Calculated properties

C1 Ga2 La2 Ru2, (100) slab, ≈13-Å-thick layer with the outermost Ga substituted by In, indices in the ordered crystal's lattice basis by DFT-HSE06 => workfunction 3.67 eV